With B2GP-PLYP-D3(BJ)//ωB97X-D3(BJ), we obtain for the gas-phase ion-pair formation e⁻ + InF3(SMe2) → InF3⁻ + Me2S⁺ + e⁻ (remark: not checked against measurements) a thermodynamic threshold energy at 0 K of 7.40 eV.

Calculations on the gas-phase ion-pair formation e⁻ + SiH2(OMe) → SiH(OMe)⁺ + H⁻ + e⁻ with r2SCAN-D4//ωB97X-D3(BJ) (remark: not checked against measurements) yield a thermodynamic threshold energy at 0 K of 10.04 eV.

Calculations on the gas-phase dissociative ionization e⁻ + Mo(EtCp)2H2 → Mo(EtCp)H2⁺ (rearranged) + EtCp + 2 e⁻ with ωB97M-V//ωB97X-D3(BJ) (remark: not checked against measurements) yield a thermodynamic threshold energy at 0 K of 11.29 eV.

With r2SCAN-D4//ωB97X-D3(BJ), we obtain for dissociative electron attachment to gas-phase Ge(O)H yielding GeO⁻ + H (remark: not checked against measurements) a thermodynamic threshold energy at 0 K of 0.46 eV.

With PBE0-D3(BJ)//ωB97X-D3(BJ), we obtain for the gas-phase dissociative ionization e⁻ + 4-NCC6H4NH2 → C7H5N2⁺ (SMILES N#Cc1ccc([NH])cc1) + H + 2 e⁻ (parent molecule: 4-aminobenzonitrile) a thermodynamic threshold energy at 0 K of 12.51 eV.

With B2GP-PLYP-D3(BJ)//ωB97X-D3(BJ), we obtain for the gas-phase dissociative ionization e⁻ + CoCl2(NMe3) → CoCl2 + NMe3⁺ + 2 e⁻ (remark: not checked against measurements) a thermodynamic threshold energy at 0 K of 9.07 eV.

With PBE0-D3(BJ)//ωB97X-D3(BJ), we obtain for the gas-phase dissociative ionization e⁻ + dmp → CH2NMe2⁺ + C2H4 + 2 e⁻ (parent molecule: 3-dimethylaminopropyl radical) (remark: not checked against measurements) a thermodynamic threshold energy at 0 K of 6.36 eV.

With ωB97M-V//ωB97X-D3(BJ), we obtain for the gas-phase dissociative ionization e⁻ + SiMe2Cl2 → SiMe2Cl + Cl⁺ + 2 e⁻ (remark: not checked against measurements) a thermodynamic threshold energy at 0 K of 18.01 eV.

Calculations on the gas-phase DI process e⁻ + SnH(NH2) → 2e⁻ + SnH⁺ + NH2 with CCSD(T)//ωB97X-D3(BJ) (remark: not checked against measurements) yield a thermodynamic threshold energy at 0 K of 10.50 eV.

With PBE0-D3(BJ)//ωB97X-D3(BJ), we obtain for the gas-phase ion-pair formation e⁻ + SnMe3(dmae) → SnMe2(dmae)⁺ + CH3⁻ + e⁻ (dmae: 2-dimethylaminoethoxo) (remark: not checked against measurements) a thermodynamic threshold energy at 0 K of 7.72 eV.

With B2GP-PLYP-D3(BJ)//ωB97X-D3(BJ), we obtain for dissociative electron attachment to gas-phase POCl yielding PO⁻ + Cl (remark: not checked against measurements) a thermodynamic threshold energy at 0 K of 2.60 eV.

Calculations on dissociative electron attachment to gas-phase MnCl(CO)4 yielding Mn(CO)4⁻ + Cl with PBE0-D3(BJ)//ωB97X-D3(BJ) (remark: not checked against measurements; the double hybrid and the other functionals disagree) yield a thermodynamic threshold energy at 0 K of 1.54 eV.

Calculations on electron-impact dissociative attachment of SiHBr2I gas forming SiHBr2 and I⁻ with r2SCAN-D4//ωB97X-D3(BJ) (remark: not checked against measurements) yield a thermodynamic threshold energy at 0 K of -0.05 eV.

With B2GP-PLYP-D3(BJ)//ωB97X-D3(BJ), we obtain for the electron-induced dipolar dissociation of gaseous SnCl2Br2 into Cl⁻ and SnClBr2⁺ (remark: not checked against measurements) a thermodynamic threshold energy at 0 K of 8.29 eV.

With r2SCAN-D4//ωB97X-D3(BJ), we obtain for the gas-phase DI channel e⁻ + LaH2(NH2) → 2e⁻ + LaH(NH2)⁺ + H (remark: not checked against measurements) a thermodynamic threshold energy at 0 K of 8.04 eV.

With CCSD(T)//ωB97X-D3(BJ), we obtain for the gas-phase dissociative ionization e⁻ + SbHMe → SbH⁺ + CH3 + 2 e⁻ (remark: not checked against measurements) a thermodynamic threshold energy at 0 K of 10.77 eV.